compound	system	method	remark	result
a free-standing (011) film of 16 cation layers cut from monoclinic (P21/c) Hf0.5Zr0.5O2	Hf and Zr in alternate planes, bare	one-shot HSE06 on r2SCAN+rVV10 orbitals and geometries	not checked against measurements; the k-mesh can miss a band edge	EA (bulk band edge, higher-vacuum-level surface) 1.61 eV; E_vac − E_CBM(bulk) at the face with the lower vacuum level 1.57 eV
free-standing HfO2 slab (parent phase: antipolar orthorhombic Pbca, orientation: (001), cation layers: 6)	clean surfaces, biaxial strain ε = +3%, indices of the 10.0 × 5.2 × 5.0 Å bulk cell	r2SCAN+rVV10	not checked against measurements; the k-mesh can miss a band edge	bulk-referenced electron affinity (average of the two surfaces) 3.71 eV
freestanding (001)-oriented ZrO2 thin film 12 cation layers thick, cut from the ferroelectric orthorhombic Pca2_1 phase	polarization along c, 1 OH⁻ adsorbed on the positive surface and 1 H⁺ on the negative surface per 27 Å² cell	one-shot HSE06 on r2SCAN+rVV10 orbitals and geometries	not checked against measurements; sensitive to the arrangement of H; the k-mesh can miss a band edge	EA (bulk band edge, positive polar face) 2.04 eV; electron affinity E_vac − E_C (bulk E_C, surface with negative bound polarization charge) 1.68 eV